DFT results

At the DFT-PBEsol level, Ti2Nb3CrN6 [No. 156] (at the lattice parameters of Hf2Nb3CrN6) shows a DOS within ~0.4 eV of E_F of 0.475 states/eV per atom, a spin polarization ratio near the Fermi energy of 3.82 % and a maximum spin magnetic moment on a single atom of 2.195 μB.